Calculated properties

formula, space group, case, method, calculated band gap [eV]
AuPt2Sr6(11-20) surface, "P-31m, no. 162", 7.4 Å thick film, HSE06, 0.0